r²SCAN-D4//ωB97X-D3(BJ) (ωB97X-V for some structures) predicts that the product complex (PC) for the ligand exchange Co(CH2CHCH2)(CO)3(g) + SiCl4(g) → CoCl(CO)3(g) + SiCl3CH2CHCH2(g) (singlet) (remark: not checked against measurements) has an enthalpy at 298 K with respect to the infinitely separated reactants of 20.4 kJ mol⁻¹.